Calculated properties

| compound | symmetry | system | functional | remark | result | experiment |
|---|---|---|---|---|---|---|
| HfZrO$_{4}$ (hafnium zirconate) | Cmmm, No. 65 | In replacing Zr | HSE | a lower state may be missing; the carriers may be the host's own; a charge may not be stable; a further charge may be stable; not checked against measurements | highest stable charge 1 e | - |
| gas-phase reaction LaCl3(NMe3) → LaCl3 + NMe3 | - | - | PBE0-D3(BJ) | not checked against measurements | bond dissociation enthalpy at 298 K 137.5 kJ/mol; reaction entropy at 298 K and 1 bar 167 J/(mol K) | - |
| bare Mo(110) surface | - | surface Mo atom (bonded to 10 Mo, and to Cl of the adsorbate; level with the adsorbate-free surface's top heavy atom; one of 3 alike) beside reacted HCl (split into Cl (on Mo) and H (on Mo)), at a coverage of 0.89/nm² | r²SCAN ΔSCF on r²SCAN+rVV10 geometries | other products may be lower | core-level Mo 3d5/2 binding energy (from the Fermi level, calibrated to one measured line) 227.74 eV; core-level Mo 3d5/2 binding-energy shift (relative to the substrate's own line) -0.15 eV; initial-state part of the Mo 3d5/2 shift (relative to the substrate's own line) 0.01 eV; final-state (screening) part of the Mo 3d5/2 shift (relative to the substrate's own line) -0.16 eV | - |
| slab model of the tetragonal ZrO$_{2}$ (001) surface (P42/nmc, free-standing, 6 cation layers) | - | indexed with a = 3.6 Å, b = 3.6 Å, c = 5.2 Å, coverage of 2 NH$_{3}$ per 26 Å² on each surface | LDA on r²SCAN+rVV10 geometries | not checked against measurements | energy of the crystal that it was cut from relative to the bulk monoclinic (P21/c) phase 54.7 meV per cation | - |
| the reaction Ru(EtCp)2* → Ru(cyclo[C(CHCH3)CHCHCHCH])(EtCp)* + H* on Ru(0001) precovered with 1.3 (EtCp) per nm² | - | 1.59 nm² cell | harmonic transition-state theory on r²SCAN+rVV10//rev-vdW-DF2 | the same calculation in rev-vdW-DF2 missed its lab check on clean surfaces' barriers; may be too fast, as any rise to the separated fragments isn't counted | log10 of the forward rate constant in s⁻¹ (200 °C) 8.7; log10 of the forward rate constant in s⁻¹ (300 °C) 9.5; log10 of the forward rate constant in s⁻¹ (400 °C) 10.0 | - |
| the reaction Mo(NH3)F3* → MoF3* + NH3* on Mo/N-terminated β-Mo2N(001) | - | - | harmonic transition-state theory on r²SCAN+rVV10//rev-vdW-DF2 | the same calculation in rev-vdW-DF2 missed its lab check on barriers; may include the slab's own magnetism | log10 of the forward rate constant in s⁻¹ (200 °C) 5.2; log10 of the forward rate constant in s⁻¹ (300 °C) 6.4; log10 of the forward rate constant in s⁻¹ (400 °C) 7.3 | - |
| bare Si(100), with buckled dimers (p(2×2)) | - | surface Si atom (bonded to 3 Si, and to Pt of the adsorbate; 0.2 Å below the adsorbate-free surface's top heavy atom) beside reacted Pt(MeCp)Me3 (split into C8H13Pt (on Si) and CH3 (on Si)), coverage 0.85 per nm² | PBEsol ΔSCF on r²SCAN+rVV10 geometries | its lab check passed, but had no case like this; other products may be lower | core-level Si 2p3/2 binding energy (from the vacuum level of the adsorbate-free surface, calibrated to one measured line) 103.90 eV; core-level Si 2p3/2 binding-energy shift (relative to the substrate's own line) -0.44 eV | - |
| bare Si0.5Ge0.5(100), with buckled dimers (p(2×2)) | - | etch step (*Ge)2(*SiBr)GeBr → (*Ge)2GeBr2 + *Si (Br moving from its neighbour; once the site has reacted with 1 Br2), 1.22 nm² supercell | r²SCAN+rVV10 | one random arrangement of the alloy; other bonds change too; the saddle covers only a later part of the step | Ge-Br distance at the transition state (a bond that the reaction forms) 2.44 Å; Si-Br distance at the transition state (a bond that the reaction breaks) 2.94 Å; lower bound on the transition state's imaginary frequency 67 cm-1 | - |
| methylated silica glass (SiCOH) with three Si atoms for every two methyl groups (simulation cell Si$_{27}$C$_{18}$O$_{45}$H$_{54}$) | - | one He atom, at the saddle point of the hop through one cell's limiting aperture, centered 2.15 Å from the closest atom of the undeformed glass, nearest contact He–H 2.47 Å | r²SCAN+rVV10 | the glass is a bond-switching model; the gas only turns or shifts at the saddle; a lower path may be missing | harmonic wavenumber of the guest with the glass held still (highest mode) 130 cm-1; harmonic wavenumber of the guest with the glass held still (2nd highest mode) 110 cm-1 | - |
| amorphous Al2O3 with 7.2 OH per nm² | - | reaction C2F3O2* + H2 → CF3COOH + H* at a full inhibitor layer of CF3COOH (bound by CF3COOH + OH* → C2O2F3* + H2O; 3.6 per nm²), 1.11 nm² cell | r²SCAN+rVV10 | one patch of a glass that a learned potential made; the slab has a lower form | H-O distance at the transition state (a bond that the reaction forms) 1.15 Å; H-Al distance at the transition state (a bond that the reaction forms) 1.76 Å; H-H distance at the transition state (a bond that the reaction breaks) 1.05 Å; O-Al distance at the transition state (a bond that the reaction breaks) 2.30 Å; lower bound on the transition state's imaginary frequency 279 cm-1; zero-point correction to the transition-state energy (relative to the separated reactants) 0.13 eV | - |
| chlorine incorporated in place of oxygen in an amorphous InGaZnO$_{4}$ network quenched at 3 kelvin per picosecond | - | E$_{F}$ at the CBM, chemical potentials referenced to ½Cl$_{2}$ and ½O$_{2}$ | HSE06 (relaxed in HSE06) | a learned potential made the glass; not checked against measurements | standard deviation over sites of the formation energy (charge +1) 0.63 eV | - |
| thermal ALD of Rh on Rh(111) from RhCp(CO)2, then O2, then NH3 | - | doses: 10 Pa for 2 s then 100 Pa for 10 s then 100 Pa for 10 s, with 5 s purges | a mean-field microkinetic model on RPBE//rev-vdW-DF2 (worse than guessing on published processes) | this model missed its lab check; the model has no sink for the precursor's carbon, so any that stays limits growth; no growth of Rh, with solid C favoured; that may be false, as this functional puts deposition too far uphill | net Rh growth per cycle (100 °C) 0.00 atoms/nm² | - |
| TiN(100) surface carrying 1.4 adsorbed hydrogen atoms per nm², with no adsorbates beforehand | - | 0.71 nm² supercell | r²SCAN+rVV10 | - | mean Bader charge (added H bonded to 1 Ti) -0.53 e; mean H-Ti bond length (added H bonded to 1 Ti) 1.757 Å | - |
| ferroelectric orthorhombic hafnium(IV) oxide | - | interstitial W | r²SCAN with HSE06 band edges | a lower state may be missing; spin-orbit coupling matters here, and is left out; less sure for a partly filled d or f shell; the host's gap may be too narrow | transition level above valence band (+2/+1) 3.67 eV; transition level below conduction band (+2/+1) 2.42 eV; transition level above valence band (+1/0) 4.27 eV; transition level below conduction band (+1/0) 1.81 eV | - |
| magnesium aluminium oxide spinel | - | N replacing O | DD-RSH-CAM | this method missed its lab check on levels | emission width at 300 K (electron capture at charge 0) 0.87 eV | - |
| monoclinic HfO2(010) between W(110) electrodes | - | Hf atom (bonded to 4 O at 2.03 to 2.17 Å and 3 W at 3.03 to 3.61 Å; 3.0 Å into the monoclinic HfO2(010) from the electrode's outer plane) in a stack | r²SCAN | one small model of the interface | Bader charge of Hf (ground state) 2.28 e; gain of electrons on the atom with a core hole (in the bands within about 1 eV of the Fermi level) 0.66 | - |
| C(0001) (graphite) | - | one impact of a neutral 36 eV Ar atom, incident along the normal, on a line that passes 0.08 Å from C at the top and 1.36 Å from C at the top, slab at 0 K, at the moment of the greatest force on the projectile | r²SCAN | not checked against measurements; one trajectory, not a mean | potential energy (relative to the slab at rest and the projectile far away) 18.35 eV | - |
| pristine Cu(111) | - | one impact of a neutral 25 eV F atom, normal incidence, aimed 0.1 Å from the topmost Cu atom, impact parameters 0.10 Å to top-layer Cu and 1.36 Å to Cu lying 2.1 Å below the top, slab temperature 0 K | r²SCAN molecular dynamics | not checked against measurements; the pseudopotentials make the closest collision's repulsion too low; one trajectory, not a mean | number of the slab's bonds left broken 0.00 | - |
| Ti at the coincidence interface of Cu(111) with cubic (3C) SiC(111) terminated by Si | - | solute at an Cu site, 1.0 Å from the interface plane, 0.72 nm² of interface per solute atom, matching 13:9 surface unit cells, rotated 13.9°, SiC at -1.4% and -1.4% strain | r²SCAN | not checked against measurements; an idealized interface, with no sites tried inside the SiC | segregation energy from a substitutional site in bulk Cu (negative if bound) -0.95 eV | - |
| monoclinic gallium sesquioxide | - | - | GGA-PBEsol | - | lattice constant a 12.273 Å; lattice constant b 3.049 Å; lattice constant c 5.811 Å; lattice angle β 103.733 ° | a = 4.982, c = 13.433 Å (298 K, on the paper's own axes) |
| gas-phase ion-pair formation e⁻ + Sn(nBu)Cl2 → SnCl2⁻ + nBu⁺ (rearranged) + e⁻ | - | - | PBE0-D3(BJ)//ωB97X-D3(BJ) | not checked against measurements | thermochemical threshold energy at 0 K 6.35 eV | - |
| BCl$_{3}$ on non-crystalline SiO$_{2}$ with 4.1 F per nm² | - | coverage 0.69 per nm², reacted: split into BCl2 (on O) and Cl (on Si), 1 B-Cl bond opened | ωB97M-V//r²SCAN+rVV10 | not checked against measurements; one small patch, and a learned potential made the glass; the surface is metastable, as it has a lower form; other products may be lower | reactive adsorption energy from the gas (negative if exothermic) -1.35 eV | - |
| aqueous conversion of [Zr(OH)$_{4}$(H$_{2}$O)$_{2}$] and H$_{2}$O$_{2}$ into [Zr(O$_{2}$)(OH)$_{2}$(H$_{2}$O)$_{2}$] with elimination of 2 H$_{2}$O | - | ligand, in any protonation state: peroxide | ωB97M-V/SMD//B3LYP-D4 with no outer waters | not checked against measurements, and ωB97M-V/SMD's mean absolute error on binding constants is 8.1 log units | log10 of the equilibrium constant at 25 °C 1.7; standard Gibbs energy of reaction at 25 °C -9.5 kJ/mol | - |
| the reaction TiI2* → TiI* + I* on Si-terminated C49-TiSi2(021) (axes a < c < b) | - | - | harmonic transition-state theory on r²SCAN+rVV10//rev-vdW-DF2 | the same calculation in rev-vdW-DF2 missed its lab check on barriers | log10 of the forward rate constant in s⁻¹ (200 °C) 7.6; log10 of the forward rate constant in s⁻¹ (300 °C) 8.4; log10 of the forward rate constant in s⁻¹ (400 °C) 9.0; log10 of the backward rate constant in s⁻¹ (300 °C, per site at unit coverages) 6.1 | - |
| atomic O adsorbed on 4H-SiC(000-1), with one H on each top C atom | - | surface coverage 1.02 /nm² | ωB97M-V//r²SCAN+rVV10 | not checked against measurements; at best metastable, as a reacted form is lower in r2SCAN+rVV10; a bond of the surface opens | adsorption energy (negative if bound) -3.41 eV; adsorption energy (against half a free O2 molecule) -0.74 eV | - |
| antipolar orthorhombic (Pbca) Hf0.5Zr0.5O2 with Ti on 6.25% of the cation sites | - | clamped to the polar phase's (111) plane at -2% biaxial strain, in its own lowest orientation, one quasi-random Hf15Zr15Ti2O64 cell | DFT-LDA | not checked against measurements | energy relative to the polar Pca21 film -22.1 meV per formula unit | - |
| neutral Ca atom interacting with a neutral Tl atom in vacuum | - | head-on impact, CM-frame energies, lowest electronic state obtained | scalar-relativistic CCSD(T) | not checked against measurements | distance of closest approach (at 300 eV) 0.886 Å; distance of closest approach (at 1000 eV) 0.643 Å; distance of closest approach (at 3000 eV) 0.4523 Å | - |
| zinc-blende ZnS(110), with one H2S for each top Zn, a third of them split into SH and H | - | surface Zn atom (bonded to 4 S; 3.9 Å below the surface's top heavy atom; one of 3 alike) | HSE06 ΔSCF on r²SCAN+rVV10 geometries | its lab check passed, but had no case like this; the surface is metastable, as it has a lower form | core-level Zn 2p3/2 binding-energy shift (relative to the substrate's own line) -0.08 eV | - |
| amorphous In-Ga-Zn oxide (In:Ga:Zn = 4:2:3) | - | In atom (neighbours O at 2.10, 2.20, 2.21, 2.27, 2.31 and 2.54 Å; nearest metal Ga at 3.05 Å; 4.62 Å from the defect) at an O vacancy (charge +1; the missing O was bonded to 2 In and 2 Zn; nearest metals In at 2.0 Å, Zn at 2.2 Å, Zn at 2.6 Å, In at 3.2 Å and In at 3.5 Å) | HSE06 on r²SCAN geometries | a learned potential made the glass; it may ionize in a larger cell; this form is never the stable one in HSE06 | net s spin on the atom (in its PAW sphere) 0.011 electrons; net p spin on the atom (in its PAW sphere) 0.000 electrons; net d spin on the atom (in its PAW sphere) 0.000 electrons | - |
| Pt(MeCp)Me3 adsorbed on bare RuAl(110) | - | coverage 1.00 per nm², reacted: split into PtC8H12 (on Al and Ru), CH3 (on Al and Ru) and H (on Ru), 4 Pt-C and 1 C-H bonds opened | rev-vdW-DF2 | the same calculation in r2SCAN+rVV10 missed its lab check; other products may be lower | reactive adsorption energy from the gas (negative if exothermic) -2.96 eV | - |
| pristine Pt(111) | - | reaction Hf(OtBu)4 → Hf(OtBu)3* + OtBu* (Hf(OtBu)4 = tetrakis(tert-butoxo)hafnium), surface cell area 1.67 nm² | rev-vdW-DF2//r²SCAN+rVV10 | not checked against measurements; its electronic state is in doubt | reaction energy (from the separated reactants to the adsorbed products) -1.90 eV | - |
| gas-phase dissociative electron attachment e⁻ + AlMeI2 → AlMeI⁻ + I | - | - | CCSD(T)//ωB97X-D3(BJ) | not checked against measurements | thermochemical threshold energy at 0 K 1.66 eV | - |